Computed values

| Compound | Space group | System | Theory | Remark | Result |
|---|---|---|---|---|---|
| single Hf atom adsorbed on monolayer WS2 | - | - | transition-state theory on PBEsol with r2SCAN+rVV10's prefactor | the same calculation in r2SCAN+rVV10 missed its lab check on barriers; a closer site of lower spin may have been missed; the adatom is metastable, as it's lower once it enters or rearranges the surface; assumes that the spin changes freely along the path; functionals disagree on its spin | jump rate per path along the easiest diffusion direction at 25 °C 28 s⁻¹; jump rate per path along the easiest diffusion direction at 100 °C 4500 s⁻¹; jump rate per path along the easiest diffusion direction at 250 °C 1.5e+06 s⁻¹; jump rate per path along the easiest diffusion direction at 400 °C 3.6e+07 s⁻¹ |
| interstitial H in amorphous In-Sn-Zn oxide (In:Sn:Zn = 1:1:1) | - | charge -1, as a hydroxyl whose O is bonded to Zn at 1.98 Å, In at 2.09 Å, with the next O 2.72 Å from H | r2SCAN | a learned potential made the glass; this method's wavenumbers just missed their lab check | harmonic O-H stretching frequency 3223 cm⁻¹; O–H bond distance 0.986 angstrom; Bader net charge on hydrogen 0.49 e |
| amorphous In-Ga-Zn oxide (In:Ga:Zn = 1:4:1) | - | O atom (bonded to 1 In, 2 Ga and 1 Zn at 1.92 to 2.28 Å), defect-free, quenched sample 7 | LAK on r2SCAN geometries | such values missed their lab check; a learned potential made the glass; the sign means little, as η is near 1 | electric quadrupole coupling constant C_Q of the O-17 nucleus 2.13 MHz |
| alpha-aluminum(III) oxide | R-3c | Hf_{Al}-Vac_{Al} complex, charge +1, spin 3/2, about C1 symmetry | DD-PBE0 on HSE06 geometries | the ground state is unsure | spin population summed over all Al atoms -0.05 electrons; spin population summed over all Hf atoms 0.00 electrons; spin population summed over all O atoms 3.05 electrons |
| Ga-Zn-O in the amorphous phase (Ga:Zn at. ratio 1:2) | - | H atom (of a hydroxyl; nearest O at 0.984 and 1.71 Å; its O has Zn at 1.91 Å (which has 4 O), Zn at 1.96 Å (4 O)) at interstitial H (charge +1; as a hydroxyl; nearest metals Zn at 2.3 Å, Zn at 2.4 Å, Ga at 2.5 Å, Zn at 2.8 Å and Zn at 3.0 Å) | HSE06 on r2SCAN geometries | such values missed their lab check, which had only other elements; a learned potential made the glass | ²H C_Q 0.231 MHz; asymmetry η_Q of the quadrupole coupling tensor 0.14 |
| free-standing (100) slab of antipolar orthorhombic (Pbca) Hf0.5Zr0.5O2 with 6 cation layers | - | indexed on a 10.0 × 5.2 × 5.1 Å cell, Hf and Zr in alternate planes, with 3 H2O taken up on each face per 27 Å² cell | PBEsol on r2SCAN+rVV10 geometries | not checked against measurements; some molecules are loosely bound and turn easily; sensitive to the arrangement of H | magnitude of the vacuum-level offset between the two faces 0.00 eV |
| amorphous In-Ga-Zn oxide (In:Ga:Zn = 2:1:2) | - | metal with a share of the trapped electrons at interstitial H (charge -1; with two electrons trapped on metals) | HSE06 on r2SCAN geometries | such values missed their lab check; a learned potential made the glass; most sites may ionize in a larger cell; most sites include a lasting rearrangement of the glass; most sites are probably less stable than at charge +1 | site-averaged magnitude of the ⁶⁷Zn NMR quadrupolar coupling C_Q (13 such Zn sites) 21.7 MHz; smallest absolute ⁶⁷Zn NQCC (C_Q) of 13 sites with Zn in that position 12.2 MHz; highest absolute value of C_Q(⁶⁷Zn) across 13 Zn-occupied sites 32.8 MHz; spread (1 s.d.) in the absolute value of the nuclear quadrupole coupling constant C_Q of ⁶⁷Zn among 13 sites where the atom is zinc 6.1 MHz |
| W(CO)6 adsorbed on α-cristobalite SiO2(101) with 4.9 F per nm² | - | coverage 0.61 per nm², intact | ωB97M-V//r2SCAN+rVV10 | not checked against measurements | E_ad (negative values indicate attraction to the surface) -0.54 eV |
| tetragonal ordered In0.5Al0.5P | P-4m2 | W_{Al} defect | r2SCAN with HSE06 band edges | such peaks were too low in GaN | E_em (radiative h⁺ capture, initial charge 0) 1.24 eV |
| ScF3(100) at its sixfold site | - | reaction ScBr* + F* + SiBr4(g) → ScBr2* + SiFBr3(g) at a top Sc atom (originally bonded to 6 F), 1.62 nm² cell | ωB97M-V//r2SCAN+rVV10 | not checked against measurements | ΔE of ligand uptake -0.55 eV |
| alpha-gallium mononitride | - | Mn_{Ga}-Sc_{Ga} complex, charge -1, spin 5/2, about Cs symmetry, nucleus: Mn with 4 N at 2.06 to 2.08 Å, part of the defect and with the most spin | HSE06 | transition-metal guests' couplings missed their lab check; the orbital term is left out, and may be large | ⁵⁵Mn principal hyperfine coupling constant of smallest magnitude -107 MHz; ⁵⁵Mn A-tensor principal component (middle by magnitude) -107 MHz; A(⁵⁵Mn) principal value of largest magnitude -108 MHz; core-polarisation part of the ⁵⁵Mn Fermi contact term -224 MHz |
| reactant complex of the gas-phase oxidative addition Ru(acac)2(CO) + N2H4 → Ru(acac)2(NH2)2(CO) | - | singlet; acac: acetylacetonate | ωB97X-D3(BJ) | - | internuclear distance R(N-N) of the bond that undergoes scission 1.43 angstrom; Mayer BO for the N-N bond that undergoes cleavage 1.06; Ru-N distance, shorter of the reaction's new bonds 2.10 angstrom; bond order from Mayer analysis of the shorter Ru–N bond formed on going from reactants to products 0.55; Ru–N distance for the longer bond formed in the reaction 3.00 angstrom; Ru-N Mayer index, longer of the reaction's new bonds 0.04 |
| amorphous In-Ga-Zn oxide (In:Ga:Zn = 2:1:3) | - | O atom (bonded to 1 In, 1 Ga and 1 Zn; 3.99 Å from the defect) at an O vacancy holding two H (charge +2; as one H on metal and a hydroxyl; the missing O was bonded to 2 In and 2 Zn; nearest metals In at 2.1 Å, In at 2.2 Å, Zn at 2.6 Å, Zn at 3.1 Å and Zn at 3.2 Å) | HSE06 on r2SCAN geometries | such values missed their lab check; a learned potential made the glass | electric quadrupole coupling constant C_Q of the O-17 nucleus 5.89 MHz |
| a-InGaZnO (In:Ga:Zn = 4:1:1) | - | O atom (neighbours In at 2.15 Å (which has 6 O), In at 2.18 Å (6 O), Zn at 2.20 Å (5 O), In at 2.24 Å (6 O)), defect-free, quenched sample 6, 1 eV broadening, energy scale calibrated to ZnO's measured peak | r2SCAN with half a core hole | such values missed their lab check; a learned potential made the glass | oxygen K-edge XAS onset (0.25 Mb cross-section threshold) 531.88 eV; O K-edge XAS centroid (528–548 eV) 538.06 eV; O K-edge XAS peak position (1st of 2 peaks) 534.2 eV; photon energy of O K-edge absorption peak 2 of 2 537.9 eV |
| wurtzite AlN | P63mc | O on N's site next to Si on Al's site, charge 0, Cs symmetry, atom: the defect's Si, with 3 N as neighbours | r2SCAN | - | largest eigenvalue of the on-site force-constant matrix (all other atoms held fixed) 21.2 eV/Å²; on-site force constant along the intermediate principal axis (all other atoms fixed) 18.4 eV/Å²; on-site force constant along the softest direction (all other atoms fixed) 14.5 eV/Å² |
| wurtzite GaN co-doped with Be (12.5% of cation sites) and Si (12.5% of cation sites) | - | stress-free, one quasi-random Ga36Be6Si6N48 cell, lowest unconstrained path found for polarization reversal in 48 formula units | HSE06 on r2SCAN+rVV10 geometries | not checked against measurements | polarization switching barrier 88.0 meV per formula unit |